[r2SCAN molecular dynamics] TiN(100) partially O-substituted on the N sublattice at 5.6 per nm², initially bare, recoil ejection of TiO from the surface, collective outward surface-normal recoil of 11.17 eV on TiO with its co-shared ligands, 3 Ti-N, 1 Ti-O and 4 O-Ti substrate bonds, Ti 0.27 Å below the highest atom, 0.71 nm² cell, 0 K, one trajectory: surface-normal KE of TiO at 101.69 fs = 1.00 eV, surface-normal KE of TiO at 132.32 fs = 0.80 eV, surface-normal KE of TiO at 166.22 fs = 0.75 eV
[RPBE on rescaled r2SCAN geometries] cubic Co in Fm3̄m, No. 225, substitutional-interstitial Cu-O pair (Cu on the Co site), 108-site supercell, pair separation 2.00 Å, 4 common host neighbors, O coordinated by 5 Co (remark: not checked against measurements): pair binding energy (positive when binding is favorable) = -0.096 eV
[r2SCAN meta-GGA] MgO in Fm-3m, Nb on Mg's site, net spin 0 μB at charge +3 and 1 μB at charge +2 (remark: such values missed their lab check): reorganisation energy λ for q = +3, starting at the q = +2 equilibrium geometry = 1.19 eV, mean number of phonons emitted (Huang–Rhys factor) on relaxing in charge state +3 from the charge +2 geometry = 15, ħΩ (charge +3, +3/+2 configuration coordinate) = 77 meV, reorganisation energy λ for q = +2, starting at the q = +3 equilibrium geometry = 1.21 eV, mean number of phonons emitted (Huang–Rhys factor) on relaxing in charge state +2 from the charge +3 geometry = 15, ħΩ (charge +2, +3/+2 configuration coordinate) = 75 meV
[HSE06 on r2SCAN geometries] amorphous Ga-Zn oxide (Ga:Zn = 1:5), O atom (bonded to 1 Ga and 3 Zn; 2.89 Å from the defect) at interstitial H (charge -1; as H on metal; nearest metals Zn at 1.7 Å, Zn at 2.0 Å, Zn at 2.4 Å, Zn at 2.5 Å and Zn at 2.9 Å) (remark: such values missed their lab check; a learned potential made the glass; usually not the lowest form at this charge): ¹⁷O quadrupolar coupling constant C_Q = 3.32 MHz
[r2SCAN on HSE06 geometries] hexagonal GaN, P_N–Nᵢ pair, charge 0, spin 1/2, about Cs symmetry, nucleus: P with 1 N at 1.61 Å and 4 Ga at 2.17 to 2.67 Å, part of the defect and with the most spin (remark: the isotropic part lacks core polarization): isotropic ³¹P hyperfine coupling constant = 236 MHz, ³¹P anisotropic hyperfine coupling constant b (A∥ = a + 2b) = 218 MHz
[BEEF-vdW on rescaled rev-vdW-DF2 geometries] Ru(101̄1) with subsurface interstitial N, weakest-bound of 3 N_ads per cell (4.5 nm⁻²) taken to its lowest-energy N_sub site ≤ 2.15 Å deep, the rest remaining N_ads (remark: the same calculation in rev-vdW-DF2 missed its lab check on pure metals): E_rel with respect to N_ads = 1.73 eV
[r2SCAN ΔSCF on r2SCAN+rVV10 geometries] a-HfO₂ (6.7 F/nm²), C atom (bonded to 3 H and C; one of 2 alike) of intact adsorbed iPrOH, surface coverage 0.84 nm⁻² (remark: not checked against measurements; one small patch, and a learned potential made the glass; the surface is metastable, as it has a lower form; a bond of the surface opens): C 1s BE shift relative to C bonded to 3 H and C in isolated gas-phase IPA, 2-atom average = 0.19 eV, initial-state part of the C 1s shift (relative to C bonded to 3 H and C in gaseous iPrOH, a mean over 2 such atoms) = 1.03 eV, final-state (screening) part of the C 1s shift (relative to C bonded to 3 H and C in gaseous iPrOH, a mean over 2 such atoms) = -0.84 eV
[HSE06 on r2SCAN geometries] amorphous In-Zn-O with In:Zn = 1:1, Zn atom (bonded to 4 O; 3.76 Å from the defect) at an O vacancy with one H 4.6 Å away (charge -1; as H on metal; the missing O was bonded to 3 In and 1 Zn; the metals nearest to the vacant site are In at 1.7 Å, In at 2.3 Å, In at 2.5 Å, In at 2.5 Å and Zn at 3.5 Å) (remark: such values missed their lab check; a learned potential made the glass; it may ionize in a larger cell; metals trap two of the electrons, and in HSE06 such forms are almost never as stable as charge +1): nuclear quadrupole coupling constant C_Q of ⁶⁷Zn = 26.0 MHz
[transition-state theory on r2SCAN+rVV10] single B adatom on the Zn(0001) surface (remark: this method missed its lab check on barriers; the adatom is metastable, as it's lower once it enters or rearranges the surface; the adatom is partly embedded, or the surface buckles under it; the prefactor is assumed, and may be tenfold off): surface-diffusion hop rate per path, lowest-barrier direction, 25 °C = 8.4e+07 s⁻¹, surface-diffusion hop rate per path, lowest-barrier direction, 100 °C = 1e+09 s⁻¹, surface-diffusion hop rate per path, lowest-barrier direction, 250 °C = 1.8e+10 s⁻¹, surface-diffusion hop rate per path, lowest-barrier direction, 400 °C = 9.8e+10 s⁻¹
[r2SCAN meta-GGA] amorphous Si₃N₄ with one added Pd atom, charge q = 0, average of all cells (remark: a learned potential made the glass): Q_Bader(Pd) at the saddle point of the migration path = -0.19 e, M_tot (migration transition state) = 0.0 μ_B, nearest-neighbour distance of Pd at the migration saddle point = 2.13 Å, distortion energy of the amorphous matrix at the saddle point for migration = 1.85 eV
[r2SCAN ΔSCF on r2SCAN+rVV10 geometries] a-SiO₂ (4.1 F/nm²), C atom (bonded to 3 H and C) of intact adsorbed BuPO3H2, surface coverage 0.69 nm⁻² (remark: its lab check passed, but had no case like this; one small patch, and a learned potential made the glass; the surface is metastable, as it has a lower form): C 1s core-level binding energy (CLBE, from the surface's pre-adsorption vacuum level, aligned to one measured peak) = 290.62 eV
[DFT-LDA] Sc-P co-doped m-HfO₂ (P21/c), 3.12 cat% Sc and 3.12 cat% P, σ = 0, single SQS configuration, Hf₃₀ScPO₆₄ (remark: not checked against measurements): tr(ε_∞)/3 = 4.88
[G0W0@ωB97X-D3(BJ)//ωB97X-D3(BJ)] gaseous InMe2(O2CH), name: (formato)dimethylindium: binding energy of occupied level 1 counted down from the HOMO, degenerate levels counted once = 10.0 eV
[r2SCAN+rVV10] free-standing ZrO₂ slab (parent phase: non-polar orthorhombic Pbcn, orientation: (001), cation layers: 6), hkl in the 5.0 × 5.6 × 5.2 Å cell setting, 1 H₂O/28 Å² adsorbed on each face (remark: not checked against measurements; the Pbcn crystal isn't quite a minimum; it may have no barrier to the lower form; sensitive to the arrangement of H; only metastable; the k-mesh can miss a band edge): bulk-referenced electron affinity (average of the two surfaces) = 1.51 eV
[r2SCAN meta-GGA] amorphous Ga-Zn oxide (Ga:Zn = 1:1), O atom (bonded to 3 Ga; 3.16 Å from the defect) at interstitial H (charge +1; as a hydroxyl; nearest metals Ga at 2.4 Å, Zn at 2.6 Å, Zn at 2.6 Å, Ga at 2.6 Å and Zn at 2.7 Å) (remark: not checked against measurements; a learned potential made the glass; without the cell's charged background, about 0.2 eV higher per unit of positive charge; with the core hole its sign may differ): initial-state O 1s core-level binding energy shift relative to the O average in the defect-free film = 1.03 eV, initial-state chemical shift of the O 1s XPS binding energy from the same atom's defect-free value = 0.20 eV
[DFT-LDA] a bilayer of H-MoSeTe (Se-Mo-Te from the bottom) on H-MoSeTe (Te-Mo-Se from the bottom) sliding from AbA BaB to AbA CbC stacking, sites lettered from the bottom, anions in capitals (remark: not checked against measurements; the LDA lacks long-range dispersion): interlayer binding energy E_b (AbA BaB stacking) = 14.13 meV/Å^2
[r2SCAN-D4/SMD//B3LYP-D4] H₂O₂/F⁻ oxidation of the Si-H bond in the SiGe cluster model SiH₂(GeH₃)-H, in water, 3 additional explicit water molecules, 1 M preassociated etchant, stepwise oxidation (remark: this method missed its lab check; the change with temperature is unreliable): log₁₀(k_TST/s⁻¹) per bond (80 °C, [preassociated etchant] = 1 M) = 0.0
[B3LYP-D4/C-PCM] HF-induced splitting of Ge(OH)₃-OGe(OH)₃ (GeO₂ model cluster) at its Ge–O bond under aqueous conditions, associative path, 1 extra explicit water, 1 M etchant (remark: this method missed its lab check): rise in G at 25 °C evaluated between the same two points as the ωB97M-V barrier = 39.8 kJ mol⁻¹
[a collision-limit estimate on CCSD(T)//PBE0-D3(BJ)] gas-phase reaction TiEt(OMe)3 → Ti(OMe)3 + Et (remark: not checked against measurements): log10 of the upper-bound first-order rate constant (s⁻¹) in the high-pressure limit at 200 °C = -5.2, log10 of the upper-bound first-order rate constant (s⁻¹) in the high-pressure limit at 300 °C = -0.8, log10 of the upper-bound first-order rate constant (s⁻¹) in the high-pressure limit at 400 °C = 2.3
[LC-ωPBE-D3(BJ)/SMD//B3LYP-D4] aqueous-phase scission of the indium–nitrogen bond in In(NH₂)₂(NH₃)-NHIn(NH₂)₂(NH₃) (a molecular model for InN) by the OH⁻ ion, 3 more waters included explicitly, 1 mol dm⁻³ etchant, proceeds by hydrolysis (remark: this method missed its lab check; the metal has fewer neighbors than in many solids, so may react far more easily than its film; the metal may hold too few waters; ωB97M-V's barriers on metals are below measured ones; forms with a further bridge, which can be much lower, were left out): maximum Gibbs energy rise from the reactants or any minimum to a later transition state at 25 °C = 44.5 kJ mol⁻¹, log10 k (Eyring, per bond, k in s⁻¹, 25 °C, 1 M etchant) = 5.0
[HSE06 hybrid DFT] an O vacancy in amorphous In-Zn oxide (In:Zn = 1:3), mean over 3 sites with 2 In + 1 Zn around the O site (remark: a learned potential made the glass; not checked against measurements; the RPA puts such levels lower in energy; leaves out sites that trap nothing; some of its traps are shallow in r2SCAN, and may ionise in a larger cell): +2/0 defect level depth below the conduction band edge (positive = below E_C), after any hop to a lower-energy site in each charge state = -0.34 eV
[r2SCAN meta-GGA] cubic Al₂Pt in Fm3̄m, No. 225, unsupported nanowire of diameter 0.94 nm with its axis along [100], made, longitudinal transport at 300 K, one 24-atom Al₁₆Pt₈ unit per period, from projections onto atom-centered spheres: relative contribution of under-coordinated atoms to the ballistic conductance = 79.0 %
[rev-vdW-DF2] ZnS(110) (B3 structure) with a partially dissociated H₂S layer (1:1 with surface Zn, one-third present as SH + H), band of the S-H stretch of weakly hydrogen-bonded SH bonded to three Zn (2 modes per cell), simulation cell of 1.2 nm² (remark: not checked against measurements): infrared intensity per cell for polarization perpendicular to the surface = 5.7 km/mol
[r2SCAN on HSE06 geometries] beta-Ga2O3 in C2/m, Cl on O's site next to Fe on Ga's site, charge +1, spin 5/2, on the O site with 3 Ga at a mean 1.91 Å and the Ga site with 6 O at a mean 2.00 Å, about C1 symmetry, nucleus: Cl with 2 Ga at 2.27 to 2.40 Å and 1 Fe at 2.40 Å, part of the defect, 2.4 Å from the atom with the most spin (remark: the isotropic part lacks core polarization; in a test radical the isotropic part was over 25% off the all-electron value): a_iso(³⁵Cl) = 8.19 MHz, anisotropic HFCC b for ³⁵Cl (A∥ = a_iso + 2b) = 2.58 MHz
[G0W0@ωB97X-D3(BJ)//ωB97X-D3(BJ)] gaseous Nb(NEt2), name: (diethylamido)niobium (remark: not checked against measurements): binding energy of occupied level 1 counted down from the HOMO, degenerate levels counted once = 6.3 eV, binding energy of occupied level 2 counted down from the HOMO, degenerate levels counted once = 6.5 eV, binding energy of occupied level 3 counted down from the HOMO, degenerate levels counted once = 8.5 eV, binding energy of occupied level 4 counted down from the HOMO, degenerate levels counted once = 10.9 eV, binding energy of occupied level 5 counted down from the HOMO, degenerate levels counted once = 12.1 eV, binding energy of occupied level 6 counted down from the HOMO, degenerate levels counted once = 12.6 eV
[optB88-vdW//rev-vdW-DF2] reaction Hf(NH2)CpCl* → HfCpCl* + NH2* on Hf/N-terminated HfN(100) (remark: this method puts whole depositions too far uphill): reaction energy relative to isolated adsorbed species, without coadsorbate interactions = 0.55 eV
[optB88-vdW//rev-vdW-DF2] the reaction Ir(EtCp)(chd)* → Ir(chd)* + (EtCp)* on Ir(111) precovered with 3.7 NH per nm², 1.61 nm² cell, chd: 1,3-cyclohexadiene (remark: the same calculation in rev-vdW-DF2 missed its lab check on clean surfaces' barriers; the layer has a lower arrangement that the search missed; the search may have missed a lower arrangement of the layer; any barrier to entering the layer is left out; DFT didn't follow the whole path; the saddle is mainly another motion than the bond's breaking): E_TS − E(gas-phase reactant) = 0.11 eV
[transition-state theory on RPBE with PBEsol's prefactor] single zinc adatom at the B-type step edge, with its triangular microfacet, on hafnium (0001) (remark: the same calculation in r2SCAN+rVV10 missed its lab check on barriers; the program warned about an electronic state): Γ_hop per path for step descent at 25 °C = 3500 s⁻¹, Γ_hop per path for step descent at 100 °C = 220000 s⁻¹, Γ_hop per path for step descent at 250 °C = 2.4e+07 s⁻¹, Γ_hop per path for step descent at 400 °C = 3.3e+08 s⁻¹
[HSE06 hybrid DFT] interstitial H near the interface of nitrided SiO2 on the polar faces of 4H-SiC, 0.3 Å into the amorphous SiO2 from interface 2, the C face, (000-1), of 4H-SiC against nitrided SiO2, bonded to 1 N at charge +1, bonded to 1 C at charge -1 (remark: one site in one model; includes a wider rearrangement of the stack; its rebonding leaves an atom further out short of a bond; this method missed its lab check; includes rebonding): configuration coordinate displacement ΔQ for the +1/-1 transition = 11.1 amu^½ Å
[r2SCAN meta-GGA] V_O + N near the interface of a-HfO₂ on a-InGaZn₄O₇, 0.2 Å into the a-HfO₂ from interface 1 (remark: one site in one model; the passivant doesn't stay bonded at the defect; a nearby site is lower; a lower state of another sort isn't counted; includes a wider rearrangement of the stack; the same calculation in HSE06 missed its lab check): defect level (+5/+4) above E_V of a-InGaZn₄O₇ = 0.86 eV, defect level (+5/+2) above E_V of a-InGaZn₄O₇ = 0.84 eV
[HISS] α-Al2O3 in R-3c, C on O's site, net spin 2 μB at charge 0 and 1 μB at charge -1 (remark: from an extrapolated curve; such barriers missed their lab check, and real ones can be far lower): classical thermal barrier for hole capture from the 1D configuration-coordinate model, starting charge state -1 = 1.55 eV
[PBE0-D3(BJ) on r2SCAN+rVV10 geometries] LaAlO₃ (amorphous), one Ar atom, at one cell's bottleneck, in a ring of 5 Al and 5 O atoms, centred 1.63 Å from the nearest atom of the undisturbed glass, closest contact Ar to O 2.51 Å (remark: not checked against measurements; a learned potential made the glass; bonds of the glass change; one of the path's saddles is unconfirmed, so the barrier may be too low): permeation barrier (highest point on the lowest-barrier path through the glass, relative to the free gas) = 3.37 eV, diffusion barrier (highest point on the lowest-barrier path through the glass, relative to the lowest-energy site) = 2.85 eV